HSE06+D3(BJ) gives CrIrTe (Cmcm) a volume per atom of 18.3 Å^3/atom.
PET-OMat-S (machine-learned potential) predicts that CoLuPb (P6₃/mmc) has a volume per atom of 20.3 Å^3/atom.
MS-PBEl predicts that Y3HfN4 (Cmmm) has a formation energy per atom of -1.71 eV/atom.
HSE predicts that LiMg₇ (P6̄m2) (remark: doubtful: the k-mesh, or the interpolation on it, may be too coarse) has an electronic density of states near the Fermi level (within about 0.2 eV) of 0.352 states/eV per atom.